Calculated properties

NaGaTe2 [I-42d]
functional: r²SCAN+rVV10
mean atomic volume: 32.9 Å³ per atom

LiCuO2 [C2/m]
functional: r²SCAN+U
mean atomic volume: 9.3 Å³ per atom

V11RuSi4 [I-42m]
functional: r2SCAN
mean atomic volume: 12.7 Å³ per atom

NaLiAlBTe4 [I-4]
functional: B3LYP
mean atomic volume: 29.4 Å³ per atom